1. slab of Pca2_1 Hf0.5Zr0.5O2(111) in contact on both sides with the (111) surface of short-circuited platinum electrodes, 6 cation planes thick, ordered alloy, fcc Pt strained to fit the film, abrupt single-domain model, polarization counted from cubic fluorite, with Nb in place of all the outermost cations and 1/2 O added for each outermost cation at its top interface, polarized away from the top interface: RPBE on r2SCAN+rVV10 geometries (remark: not checked against measurements; an electrode reconstructed) electric field across the film thickness (negative when opposing the polarisation) 2.7 MV/cm
2. pristine (110) facet of Ta, ordered monolayer of the thiol C6H5F9S (R-SH → RS* + ½ H2, R = 1H,1H,2H,2H-perfluorohexyl), 3.26 molecules per nm², 1 per cell: rev-vdW-DF2 (remark: this kind of calculation missed its lab check; such changes were mostly too negative) work function shift ΔΦ on coating -0.08 eV
3. HfZrO4 (Pc), strontium–strontium complex (Sr_Hf–Sr_Hf), an ordered alloy, in its lowest form at each charge: HSE06 (remark: not checked against measurements) relaxation volume in charge state -2 with the Fermi level at the valence band maximum 27.5 Å^3, Ω_rel for q = -2 with EF at the conduction-band minimum 24.0 Å^3, strain derivative of the defect formation energy, dE_f/dε, for biaxial tension in the (001) plane, q = -2, EF at the VBM -455 meV/%, strain derivative of the defect formation energy under uniaxial tension along [100], charge state -2, Fermi level at the VBM -138 meV/%
4. gaseous P2H4, name: diphosphane: binary-encounter-Bethe (BEB) theory on G0W0 levels//ωB97X-D3(BJ) (remark: not checked against measurements) electron ionization (EI) cross-section peak energy 58 eV
5. Cu (Fm-3m), randomly placed Ge atoms on Cu sites, 5.8 per 100 lattice sites: PBEsol shortest Ge–Ge distance 2.75 Å, minimum Ge–Cu nearest-neighbor distance 2.46 Å, shortest Cu–Cu distance 2.47 Å
6. t-HfO2:Sc (P42/nmc) with 6.25% Sc on the cation sublattice and 1.56% charge-compensating V_O on the O sublattice, clamped to the polar phase's (111) plane at +2% biaxial strain, in its own lowest orientation, one quasi-random Hf30Sc2O63 cell: r2SCAN+rVV10 (remark: this method missed its lab check; the tetragonal cell is distorted, and is tetragonal only on average) film energy relative to the polar orthorhombic phase (Pca2_1) film 27.2 meV per formula unit
7. pristine (111) facet of Ni, ordered monolayer of the phosphonic acid C12H27O3P (R-PO(OH)2 → RPO3* + H2, R = dodecyl), 3.21 molecules per nm², 1 per cell: rev-vdW-DF2 number of tail bonds in the gauche conformation 0 per cell, average number of molecule–surface bonds 4 per molecule, mean bond length between adsorbate O and surface Ni 1.99 Å
8. wurtzite AlN (P63mc), P on N's site, charge +4, atom: N with 1 P at 1.76 Å and 3 Al at 1.87 to 1.98 Å, 1.8 Å from the defect: r2SCAN (remark: metastable, as the same atoms form a lower defect) net Bader charge on N in the ground state -2.21 e, defect-induced change in the Bader charge on nitrogen 0.19 e
9. aqueous Si(SiH3)3–Cl + H3O⁺ acid hydrolysis reaction (Si–Cl cleavage, cluster model of Si following a halogen etch), no further explicit waters, etchant at 1 mol/L, direct path with no adduct: ωB97M-V/SMD//B3LYP-D4 (remark: this method missed its lab check; with so few waters the separated reactants lie too high, so the etchant seems too reactive) electronic complexation energy (reactant complex minus separated reactants) -10.6 kJ mol⁻¹, electronic energy of the transition state with respect to the isolated reactants, Si-O bond forming while Si-Cl breaks with a single H transfer 165.5 kJ mol⁻¹, ΔE_elec of the product complex vs. separated reactants 39.8 kJ mol⁻¹
10. SiH3 adsorbed on Si-terminated NbSi2(10-12) precovered with 6.5 Br per nm², 1.53 nm² cell: r2SCAN+rVV10//rev-vdW-DF2 (remark: the same calculation in rev-vdW-DF2 missed its lab check on clean surfaces; the surface itself rearranges) formation energy w.r.t. SiH4(g) + H2(g) -0.20 eV, ΔE_ads relative to the clean surface (positive = weaker adsorption) 0.78 eV
11. V_O defect in the interface region of HfO2 on Si(001), 1.1 Å into the amorphous HfO2 from interface 1, the upper (001) face of Si against HfO2, total charge 0, reaction: the O vacancy + H2 → 2 H on its cations: r2SCAN+rVV10 (remark: one path at one site in one model; the bonds that change differ from those named; not checked against measurements) relative energy of the final state (zero: separated neutral site and H2 gas molecule) -0.17 eV
12. β-phase Ga2O3(-201) with an amorphous Al2O3 overlayer, O atom (bonded to 3 Al at 1.73 to 1.87 Å; 2.4 Å from the defect's centre; 2.0 Å into the amorphous Al2O3 from the interface) at an O vacancy (charge +2; 1.0 Å into the amorphous Al2O3 from the interface) in a stack: HSE06 ΔSCF (remark: atoms' shifts narrowly missed their lab check; one small model of the interface; the glass has partly ordered; includes this model's interface dipole) ΔBE of the O 1s level relative to the mean β-Ga2O3 line without the defect 1.45 eV
13. H interstitial in 3:1:2 (In:W:Zn) amorphous In-W-Zn oxide, mean over samples, Fermi level at the conduction band minimum, against ½H2: HSE06 (relaxed in HSE06) (remark: a learned potential made the glass; not checked against measurements; single trapped electrons weren't searched, and may be lower in hybrids) lowest defect formation energy over all sites, charge state +1 -0.63 eV, ΔEf(q = -1) at the lowest-energy site, with q = -1 limited to the hydride 0.01 eV
14. hafnon (HfSiO4), titanium–hydrogen complex (Ti_Hf–H_i), in its lowest form at each charge: HSE06 (remark: the pair may not be bound; the supercell may bias an open shell's anisotropy; not checked against measurements) ε(0/-2) − E_VBM at ΔV/V = -1.5% (hydrostatic) 5.288 eV, ε(0/-2) − E_VBM at ΔV/V = +1.5% (hydrostatic) 5.236 eV, (0/-2) charge transition level above the VBM at -2% biaxial strain in the (001) plane 5.212 eV, (0/-2) charge transition level above the VBM at +2% biaxial strain in the (001) plane 5.299 eV, ε(0/-2) − E_VBM for the lowest-energy orientation under [100] uniaxial stress at -1% strain 5.251 eV, ε(0/-2) − E_VBM for the lowest-energy orientation under [100] uniaxial stress at +1% strain 5.273 eV
15. ferroelectric Pca2_1 HfO2(001) film sandwiched between Mo(110) electrodes under short-circuit conditions, 8 cation planes thick, bcc Mo strained to fit the film, abrupt single-domain model, polarization counted from cubic fluorite, with 1/2 O added for each outermost cation at its top interface, polarized toward the top interface: r2SCAN+rVV10 (remark: not checked against measurements) electric field across the film thickness (negative when opposing the polarisation) -1.0 MV/cm
16. α-quartz SiO2(0001) with 9.7 F per nm², after replacing 4.2 O per nm² by 2 F each, reaction O(surface) + F2(g) → 2 F(surface) + 1/2 O2(g), 1.44 nm² cell: HSE06//r2SCAN+rVV10 (remark: not checked against measurements) mean differential reaction energy over the range from zero to this coverage -3.91 eV